- slab model of the tetragonal HfO2 (101) surface (P42/nmc, free-standing, 6 cation layers), indexed on a 3.6 × 3.6 × 5.2 Å cell, with 2 H2O taken up on each face, doped with 2 Al for Hf and 1 O vacancy per 45 Å² cell, dopants in the outermost cation layer at the face with the lower vacuum level before doping: r2SCAN+rVV10 (remark: this method missed its lab check; includes the doped film's leaving its phase) E_seg (referenced to the film center, negative if favorable) -0.555 eV per Al